Calculated properties

According to r2SCAN on r2SCAN+rVV10 geometries, one Kr atom in amorphous SnO2 (at one cell's lowest site, centred 1.43 Å from the nearest atom of the undisturbed glass, closest contact Kr to O 2.61 Å) (remark: not checked against measurements; a learned potential made the glass; bonds of the glass change) has an E_sol (vs. free gas, < 0 if bound) of 2.81 eV.